DFT-PBEsol predicts that YMnTiSn2 (I-4m2, no. 119) (remark: doubtful) has a formation energy of -0.31 eV/atom. DFT-PBEsol gives LaFeGa3 (I4mm, no. 107) a volume of 18.8 Å³/atom. GAM predicts that V9Cu (Cmmm) has a volume of 13.5 Å³/atom. DFT-r2SCAN gives Ga7N3As3Sb (Imm2, no. 44) a volume of 18.0 Å³/atom. PBEsol+SOC predicts that VO2 (C2/m, no. 12) has a net magnetic moment of 0.33 μB/atom. PET-MAD-S 1.6 (machine-learned potential) predicts that AgCuF6 (P312, no. 149) has a shear modulus (Hill average) of 22.08 GPa, a Young's modulus (Hill average) of 59.77 GPa, an elastic constant C11 of 91.24 GPa, an elastic constant C12 of 45.11 GPa, an elastic constant C13 of 57.03 GPa and an elastic constant C33 of 124.5 GPa. rVV10 predicts that In3BN2Sb2 (Pm, no. 6) has a volume of 22.0 Å³/atom. DFT-r2SCAN gives Co2NiAl4 (R-3m, no. 166) a lattice constant a of 4.004 Å, a lattice constant c of 19.22 Å, a density of 5.311 g/cm³ and a mean distance to the nearest neighbour of 2.404 Å. DFT-r2SCAN gives KAsSn2O6 (Amm2, no. 38) (pressure: 6 GPa) a volume of 12.9 Å³/atom. PBEsol+DMFT gives VCoFe (P4/nmm, no. 129) a largest lasting moment of a d shell in the paramagnet of 1.279 μB, a largest instantaneous moment of a d shell of 2.084 μB and a mass enhancement of the quasiparticles of 2.656. r2SCAN+rVV10 gives PtZrSe3Te (Pm, no. 6) (uniaxial [001] strain of -1.5%) a volume of 24.3 Å³/atom. DFT-HSE06 predicts that SrPb4Te2Se3 (Cm) (on the lattice of CaPb4Te2Se3) has a theoretical smallest direct gap of 1.548 eV. GW (G₀W₀@HSE06) gives Ge2Sn4Se5Te (P3m1, no. 156) a theoretical smallest direct gap of 0.490 eV. vdW-DF-C09 predicts that CoIr3 (Pm-3m, no. 221) (biaxial ε_∥ = -1.2%, (001) plane) has a density of states within about 0.2 eV of the Fermi level of 1.366 states/eV per atom, a mean Fermi velocity of 4.166 10⁵ m/s, an energy relative to the unstrained cell of 6.109 meV/atom and a mean in-plane stress, positive in tension of -6.603 GPa. EAM (force field) gives FePt3 (I4/mmm, no. 139) (biaxial ε_∥ = -1.5%, (001) plane) an energy relative to the unstrained cell of 4.794 meV/atom and a mean in-plane stress, positive in tension of -3.728 GPa. DFT-r2SCAN predicts that MgHf2C (R3m) has a bulk modulus of 104 GPa.